Computed values

1. aqueous cleavage of the Si-H bond of Si(AsH2)(SiH3)(OH)-H (a cluster model of silicon with arsenic) by HF2⁻, 3 additional explicit water molecules, 1 M etchant, associative mechanism: ωB97M-V/C-PCM//B3LYP-D4 (remark: this method missed its lab check; the change with temperature is unreliable) base-10 logarithm of the per-bond Eyring rate in s⁻¹ at 80 °C and an etchant concentration of 1 mol L⁻¹ 3.0
2. a stack of α-In2Se3 (fourfold side up), α-In2Se3 (fourfold side down) and α-In2Se3 (fourfold side down) (bottom to top) in AcBbA CbBaC AbBcA stacking, sites lettered from the bottom, anions in capitals: optB86b-vdW (remark: not checked against measurements; rough, as the gap is nearly or fully closed) interlayer binding energy per interface 19.70 meV/Å², ΔV (top vacuum − bottom vacuum) -635.5 mV, out-of-plane 2D polarisation (positive upwards) -5.627 pC/m
3. TiN (Fm-3m), interstitial S, most stable site, S takes a site of N and pushes that atom out, S next to 6 Ti and 6 N, host N displaced off the lattice sites: DFT (r2SCAN) S Bader charge -1.32 e, QTAIM atomic basin volume of S 16.3 Å^3
4. a-In–Ga–Zn–O with cation ratio In:Ga:Zn = 2:1:1, Ga atom (bonded to 4 O at 1.82 to 1.97 Å), quenched sample no. 7, free of defects: r2SCAN with semicore states (remark: such values missed their lab check; a learned potential made the glass; the sign means little, as η is near 1) ⁷¹Ga C_Q 23.7 MHz
5. O vacancy with 2 added F atoms near the amorphous HfO2/amorphous InGa3Zn2O8 interface, 1.0 Å into the a-HfO2 from interface 1: DFT (r2SCAN) (remark: one site in one model; shallow levels aren't counted) q(E_F = E_VBM), a-InGa3Zn2O8 2 e, most stable charge state when E_F lies at the CBM of a-InGa3Zn2O8 0.00 e
6. amorphous In-Zn-O with In:Zn = 1:2, O atom (bonded to 1 In and 3 Zn; 3.19 Å from the defect) at an O vacancy holding one H (charge +1; as H on metal; the missing O was bonded to 2 In and 2 Zn; nearest metals Zn at 1.9 Å, In at 2.1 Å, In at 2.3 Å, Zn at 2.9 Å and Zn at 3.5 Å): HSE06 on r2SCAN geometries (remark: such values missed their lab check; a learned potential made the glass) ¹⁷O C_Q 2.07 MHz
7. Si-decorated Σ9 (221)[1-10] symmetric tilt grain boundary in bcc Mo, on Mo sites, solute coverage 1.12 atoms/nm²: PBEsol + Landauer transport (remark: the same calculation in r2SCAN missed its lab check on pure metals' clean boundaries; may not be converged) increase in resistance-area product over the clean boundary -0.038 fΩ m², resistance–area product (RA) 0.808 fΩ m², average reflection probability R 50.0 %, Landauer conductance divided by cross-sectional area 0.6190 ×10¹⁵ S/m²
8. C54 TiSi2 (Fddd, #70), interstitial oxygen (O_i) diffusion, path: the lowest for long-range travel along one line: RPBE (remark: not checked against measurements) migration energy barrier 0.36 eV
9. fcc Au, gold-vacancy-assisted migration of gold-site cobalt, path: the lowest for long-range travel: RPBE (remark: a rival form or path lies close; the same calculation in PBEsol missed its lab check) migration volume ΔV_m = ∂E_m/∂P 3.8 Å^3, strain derivative of the migration barrier for biaxial strain in the (111) plane (tensile positive), minimum over orientations -23 meV/%, highest slope of migration energy vs. tensile biaxial strain in the (111) plane among hop orientations -10 meV/%, lowest (signed) strain coefficient of the migration energy among orientations, under uniaxial tension along [100] -38 meV/%, largest (most positive) strain coefficient of the migration energy among orientations, under uniaxial tension along [100] 16 meV/%
10. c-Si, Ti_i, +1 charge state, S = 3/2, nearly tetrahedral (Td) symmetry: r2SCAN on HSE06 geometries integrated spin density summed over all Si sites 1.53 electrons, integrated spin density summed over all Ti sites 1.47 electrons
11. a-InGaZnO4 (cooling rate 270 K/ps), O atom (bonded to 1 In, 1 Ga and 1 Zn; 3.74 Å from the defect) at an O vacancy (charge +2; the missing O was bonded to 2 In and 1 Zn; nearest metals Zn at 2.0 Å, In at 2.0 Å, In at 2.6 Å, Ga at 3.1 Å and Ga at 3.2 Å): LAK on r2SCAN geometries (remark: such values missed their lab check; a learned potential made the glass) ¹⁷O C_Q 4.31 MHz
12. hydroxylated monoclinic HfO2(-111), with 2.3 terminal OH and 2.3 bridging OH per nm², F atom (bonded to Hf, and to Hf of the surface; one of 2 alike) of intact adsorbed HfF4, coverage 0.76 per nm²: r2SCAN on r2SCAN+rVV10 geometries initial-state Bader charge of F (no core hole) -0.74 e, Bader charge on F in the core-hole state, including the charge of the hole 0.00 e, number of electrons gained by the adsorbate on core-hole formation from Bader analysis, which overestimates the charge transfer 0.19
13. α-cristobalite SiO2(101) with 4.9 Q³ silanols/nm², surface O atom (bonded to Si, and to Mo of the adsorbate; 0.1 Å above the adsorbate-free surface's top heavy atom) beside the adsorbed product of the step O-MoOCl3* + H2S → O-MoOCl2(SH)* + HCl (earlier: MoOCl4 binds at O-H and loses Cl as HCl), at a coverage of 0.61/nm²: r2SCAN on r2SCAN+rVV10 geometries (remark: the product may have lower forms) initial-state Bader charge of O (no core hole) -1.25 e
14. an isolated pair of neutral K and Tl atoms, lowest electronic state found, relative to the separate atoms: scalar-relativistic LDA (remark: not checked against measurements; lacks spin-orbit coupling, which matters here) interatomic potential at 1.6 Å 18.14 eV, interatomic potential at 1.8 Å 8.880 eV, interatomic potential at 2 Å 4.255 eV, interatomic potential at 2.2 Å 1.894 eV, interatomic potential at 2.4 Å 0.704 eV, interatomic potential at 2.6 Å 0.058 eV
15. copper replacing one host atom in the outermost plane of the ruthenium (0001) surface: rev-vdW-DF2 (remark: this method missed its lab check on pure metals) E_f(Cu_Ru) with respect to solid Cu and Ru 0.01 eV, energy of segregation from the corresponding site 4.2 Å deep to this site (negative if favorable) -0.82 eV
16. H interstitial in amorphous In-Ga-O (In:Ga = 1:5), S3 (180-atom structural model): DFT (r2SCAN) (remark: a learned potential made the glass; the activation energy is too high, to judge by measurements) percolation barrier for migration, referenced to the deepest site, charge +1 1.64 eV